Zr₂Ni₂Si₃ (space group Cmcm), compare: mixture by LDA -> volume in LDA 14.11 Å³ per atom, formation energy in LDA -0.901 eV per atom
lithium hexafluorotantalate (space group R3̄) by r2SCAN+rVV10 -> density-of-states mass of the electrons 27.18 mₑ, density-of-states mass of the holes 30.82 mₑ, electrons' least distance to the next band, among the states near their edge 0.00 eV, electron mass in the lightest direction 13.77 mₑ, electron mass in the heaviest direction 37.37 mₑ, distance from the electrons' edge to the other spin's 0.00 eV